First-principles data

r²SCAN gives a Si dangling bond (backed by three Si) near the interface of Si2N2O on Si(001) (1.0 Å into the Si from interface 2, total charge +1, reaction: Si-H + H on an anion → bare Si + H2) (remark: one path at one site in one model; the H2 is bound to the site; the same calculation in HSE06 missed its lab check) an initial-state energy relative to the isolated neutral dangling bond, gas-phase H2 and a hole at the Si valence-band maximum of -0.06 eV, a transition state (TS) energy with the noninteracting neutral dangling bond, H2 gas molecule and Si valence-band-edge hole as the reference of 0.61 eV and an energy of the reaction end point, taking the isolated charge-neutral dangling bond plus H2(g) plus a hole at the silicon VBM as zero of 0.49 eV. HSE gives a Si dangling bond (backed by two Si and one O) near the interface of Al2O3 on Si(001) (0.6 Å into the Si from interface 1, the upper (001) face of Si against Al2O3, total charge +1, reaction: Si-H + H in a bond of the channel → bare Si + H2) (remark: one path at one site in one model; an end point may not be fully relaxed; this method missed its lab check) an initial-state energy relative to the isolated neutral dangling bond, gas-phase H2 and a hole at the Si valence-band maximum of -0.59 eV. r²SCAN predicts that a near-interface dangling-bond defect on a Si atom bonded to three O atoms, in SiO2 on (001) silicon (model 3) (3.6 Å into the amorphous SiO2 from interface 2, total charge +1, reaction: Si-H + H on an anion → bare Si + H2) (remark: one path at one site in one model; the same calculation in HSE06 missed its lab check) has an initial-state energy relative to the isolated neutral dangling bond, gas-phase H2 and a hole at the Si valence-band maximum of -0.34 eV, a transition state (TS) energy with the noninteracting neutral dangling bond, H2 gas molecule and Si valence-band-edge hole as the reference of 0.30 eV and an energy of the reaction end point, taking the isolated charge-neutral dangling bond plus H2(g) plus a hole at the silicon VBM as zero of -0.01 eV. HSE predicts that a Si dangling bond (backed by three Si, a centre of the Pb family) near the interface of Si(001) surface covered with Si4O5N2 (0.9 Å into the Si from interface 1, total charge +1, reaction: among the atoms of Si-H + H in a bond of the channel, a step that breaks Si-H and Si-H and forms Si-Si and H-H) (remark: one path at one site in one model; the H2 is bound to the site; this method missed its lab check) has an initial-state energy relative to the isolated neutral dangling bond, gas-phase H2 and a hole at the Si valence-band maximum of -0.61 eV. r²SCAN predicts that dangling bond on a silicon atom with two Si and one O nearest neighbors, in the vicinity of the interface of the Si(001)/SiO2/HfO2 stack (0.5 Å into the Si from interface 4, the lower (001) face of Si against SiO2, total charge +1, reaction: Si-H + H on an anion → bare Si + H2) (remark: one path at one site in one model; the reactants have a lower arrangement; the same calculation in HSE06 missed its lab check) has an initial-state energy relative to the isolated neutral dangling bond, gas-phase H2 and a hole at the Si valence-band maximum of -0.32 eV. HISS predicts that near-interface Si dangling bond (back bonds: 2 Si, 1 O) in HfO2 on Si(001) (0.4 Å into the Si from interface 1, the upper (001) face of Si against HfO2, total charge +1, reaction: among the atoms of Si-H + H in a bond of the channel, a step that breaks Si-H, Si-O and Si-H and forms Si-Si, Si-H, O-H and Hf-O) (remark: one path at one site in one model; not checked against measurements) has an initial-state energy relative to the isolated neutral dangling bond, gas-phase H2 and a hole at the Si valence-band maximum of -2.87 eV and an energy of the reaction end point, taking the isolated charge-neutral dangling bond plus H2(g) plus a hole at the silicon VBM as zero of -1.97 eV.